According to HSE06, Zr replacing Y next to Zr replacing Y in cubic Y₂O₃ (lowest-energy structure taken separately for each charge) (remark: its two charges lie on unlike sites or axes; not checked against measurements) has an ε(0/-1) − Ev of 5.43 eV, a rate of change with pressure of ET − EV for the (0/-1) level of 24 meV/GPa and a shift per unit pressure of the (0/-1) trap depth measured from the conduction band edge, EC − ET of 5 meV/GPa.
According to optB88-vdW//rev-vdW-DF2, SiClF3 adsorbed on Si-terminated HfSi(210) (axes b < c < a) (remark: the same calculation in rev-vdW-DF2 missed its lab check) has a ΔE_ads (negative for stable adsorption) of -0.53 eV and a formation energy relative to HF(g), SiH₄(g), HCl(g) and H₂(g) of -5.35 eV.